DFT results

Q: What does r²SCAN give for a single interstitial Y atom in a-SiO2 (net charge +3, mean of per-cell minimum-energy sites) (remark: a learned potential made the glass)?
A: The Bader charge of Y is 2.37 e and the net magnetic moment (spin) is 0 μB.

Q: What does GGA-PBEsol give for a supported Rh_4 cluster on bare ZrN(100) (no reaction with the surface) (remark: the same calculation in r2SCAN+rVV10 missed its lab check)?
A: The energy of the heaped or upright form less the flat-lying form is -0.06 eV.

Task: estimate the RPBE result for the Cl_Ni substitution at the CSL Σ5 (310)[001] symmetric tilt boundary in CaF2-structured NiSi2 (1 solute atom per 0.92 nm²) (remark: not checked against measurements; a lower, rearranged form isn't counted; the fracture surfaces are metastable; the cut leaves faces that lie above the crystal's plain ones).
Answer: Rice-Wang change in work of separation per solute atom, solute left in its as-cleaved position (negative if embrittling) -1.81 eV

Task: estimate the HSE result for V_O+H+F near the interface of amorphous HfO2 on amorphous In2O3 (depth in a-In2O3 = 0.6 Å, relative to interface 1) (remark: one site in one model; a lower structure may be missing; its depth differs with its charge; not checked against measurements).
Answer: E_pass (H2 and F2 molecular references, < 0 if exothermic) at E_F = E_midgap of amorphous In2O3 -4.88 eV and passivation reaction energy (negative if exothermic) from HF (Fermi level at mid-gap of amorphous In2O3) -1.97 eV

Q: What does DD-PBE0 on HSE06 geometries give for the P_Si defect in hafnon (HfO4Si) (0 charge state, S = 1/2, symmetry close to C2) (remark: this charge is never the stable one)?
A: The spin population summed over all Hf atoms is 0.04 electrons, the spin population summed over all O atoms is 0.47 electrons, the spin population summed over all P atoms is 0.48 electrons and the spin population summed over all Si atoms is 0.01 electrons.

Q: What does r2SCAN ΔSCF on r2SCAN+rVV10 geometries give for a C atom (in CO; bonded to O, and to Si and Ge of the surface) of reacted CO (inserted into a surface Ge-Si bond) on Si0.5Ge0.5(100)-(2×1), with one H on each dimer atom (coverage 0.82 per nm²) (remark: one random arrangement of the alloy; other products may be lower; less sure, as electrons probably drifted into a level that the hole pulls down)?
A: The E_B(C 1s) (adsorbate-free surface E_vac = 0, calibrated to one experimental line) is 290.21 eV.

Q: What does r2SCAN+rVV10 give for Ti lattice-matched in-plane to an Pd(100) substrate (2-layer film) (remark: the slab's magnetism may be an artefact)?
A: The work function is 4.25 eV, the closest film–substrate contact to Pd, first film layer is 2.72 angstrom, the magnitude of the Hirshfeld spin moment per top-layer atom is 0.97 μB and the ε_d − E_F (top layer) is 1.41 eV.

Task: estimate the HSE06 on r2SCAN geometries result for an O atom (bonded to 4 In; 3.01 Å from the defect) at an O vacancy holding one H (charge -1; as H on metal; the missing O was bonded to 3 In; nearest metals In at 1.4 Å, In at 1.9 Å, In at 2.3 Å, In at 3.1 Å and In at 3.8 Å) in amorphous In2O3 (a-In2O3) (remark: such values missed their lab check; a learned potential made the glass; metals trap two of the electrons, and in HSE06 such forms are almost never as stable as charge +1).
Answer: electric quadrupole coupling constant C_Q of the O-17 nucleus -1.16 MHz

Task: estimate the ωB97M-V//ωB97X-D3(BJ) result for the gas-phase dissociation Zr(OMe)4(CO)⁺ → Zr(OMe)3(CO) + OCH3⁺ (rearranged) (remark: not checked against measurements).
Answer: fragmentation energy at 0 K 3.00 eV

Task: estimate the r2SCAN+rVV10 result for one Pd atom on free-standing pristine monolayer h-BN, at 4% biaxial tension (at the transition state for passing through).
Answer: energy penalty for distorting the sheet 9.43 eV

Task: estimate the r2SCAN with spin–orbit coupling result for BaZn2 (space group No. 15) (DFT structure at the r2SCAN level, a axis longest and c shortest) (remark: in the main functional it relaxed into a higher symmetry).
Answer: average carrier speed at the Fermi level 5.54 ×10⁵ m/s

Task: estimate the RPBE result for C interstitial migration in Fe (space group No. 229) (ferromagnetic, highest transition state on the 3D diffusion path, C with 4 Fe neighbors).
Answer: ħω of C (softer of two modes perpendicular to the path, fixed host) 82 meV and vibrational quantum of C for the higher of two modes orthogonal to the reaction coordinate (rigid host) 82 meV

Q: What does RPA+rSE@PBEsol//r2SCAN+rVV10 give for SiH4 on hydroxylated monoclinic HfO2(001) with 7.6 bridging OH per nm² (adsorbed as the whole molecule, 0.95 per square nanometre) (remark: not checked against measurements)?
A: The adsorption energy E_ads (negative = exothermic) is -0.32 eV.

Q: What does r²SCAN give for the Be_Cu defect in Cu2O (space group No. 224)?
A: The d_NN(Be–O) at q = +1 is 1.51 angstrom, the displacement of Be from the lattice site in charge state +1 is 0.45 angstrom, the d_NN(Be–O) at q = -1 is 1.56 angstrom and the displacement of Be from the lattice site in charge state -1 is 0.32 angstrom.

Task: estimate the HSE result for the v_N defect in GaN (charge 0, spin 1/2, about Cs symmetry, nucleus: Ga with 3 N at 1.94 to 2.00 Å, 2.96 Å from the atom with the most spin).
Answer: nuclear quadrupole coupling constant (NQCC) of gallium-69 24.6 MHz, asymmetry of the EFG tensor 0.61, integrated spin magnetization in the atom's Voronoi volume 0.129 electrons, site-projected net spin of s character (PAW sphere) 0.033 electrons, p-orbital spin population in the atom's PAW sphere 0.039 electrons and d-orbital spin population in the atom's PAW sphere 0.007 electrons

Q: What does rev-vdW-DF2 give for an ordered monolayer of the phosphonic acid C8H19O3P (R-PO(OH)2 → RPO3H* + ½ H2, R = octyl) on bare Au(111) (remark: this kind of calculation missed its lab check; without the herringbone reconstruction)?
A: The SAM packing density with the lowest energy per adsorbate (3.43 vs 3.92 vs 4.58) is 4.58 molecules/nm².